First-principles data

According to r²SCAN+U, tetragonal VTaZrO6 in P4_2nm, No. 102 (temp. 600 K) has a cubic forces at classical thermal displacements percent of harmonic of 21, a four phonon percent of heat carrying phonons scattering of 13 and a tunnelling percent of conductivity of 24.
At the r²SCAN+U level, rhombohedral Ag2MnB2O6 in R-3, No. 148 (temp. 600 K) shows a cubic forces at classical thermal displacements percent of harmonic of 20, a four phonon percent of heat carrying phonons scattering of 26 and a tunnelling percent of conductivity of 29.